Computed values

Compound & Symmetry & Case & Functional & Remark & Result \\
\hline
C$_{13}$H$_{12}$N$_2$O$_2$ & #2 & +1.6% biaxial strain in the (001) plane & r2SCAN+D3(BJ) & - & hole effective mass (harmonic mean over directions) 4.447 m_e; strain energy E$_s$ 0.119 meV per atom; average in-plane stress (σ$_{xx}$ + σ$_{yy}$)/2 (tensile > 0) 0.155 GPa \\
C$_{14}$H$_{10}$N$_4$O$_4$ & #2 & - & LDA & - & computed lowest direct bandgap 2.424 eV \\
U$_2$Co$_3$Si & #194 & +3.6% biaxial strain in the (0001) plane & HSEsol & - & net magnetization 0.45 μB per atom \\
KNdSe$_2$ & #166 & - & PBEsol & - & computed band gap 0.00 eV \\
Ta$_2$WVTe$_8$ & #156 & +0.8% biaxial strain in the (0001) plane & r2SCAN+rVV10 & - & ε$_{zz}$ (z normal to the (0001) plane) -0.500 % \\
MnIr2Sn & Fm-3m & - & PBEsol+DMFT & - & computed band gap 0.00 eV \\
LiLa$_2$AgO$_2$S$_2$ & #115 & - & PBEsol & without LO-TO splitting & maximum zone-center phonon frequency (no LO-TO splitting) 472 cm^-1 \\
CrIn$_2$Se$_2$S$_2$ & #74 & no spin & LDA & doubtful: it includes the strain energy of another functional's geometry & E − E(FM start) 734.5 meV per Cr atom \\
BePb$_5$S$_4$Te$_2$ & #156 & - & PET-MAD-S 1.6 (machine-learned potential) & without LO-TO splitting & maximum zone-center phonon frequency (no LO-TO splitting) 399 cm^-1 \\
USSe & #62 & +1.5% uniaxial strain along [100] & PBEsol+SOC & - & density of states N(E) averaged over approximately E$_F$ ± 0.4 eV 1.675 states/eV per atom; maximum local spin moment 1.567 Bohr magnetons; maximum absolute local orbital moment 2.375 Bohr magnetons \\
La$_4$PdO$_7$ & #12 & +0.5% uniaxial strain along [001] & PBEsol & - & strain energy E$_s$ 0.124 meV per atom; longitudinal stress in uniaxial tension (+) or compression (−) 0.594 GPa \\
WRuCo4 & F-43m & - & rMS-RPBEl & - & net magnetization 1.12 μB per atom \\